First-principles data

GaInO₃ II (at 3 GPa) was studied in SevenNet-l3i5 (machine-learned potential), where its lowest zone-centre optic mode frequency (negative when imaginary) equals 81.74 1/cm.
Within r2SCAN, cubic Nb-Co-Al compound NbCo₄Al (space group F4̄3m) (+0.75% uniaxial strain along [001]) is found to have a lowest zone-centre optic mode frequency (negative when imaginary) of 25.75 1/cm.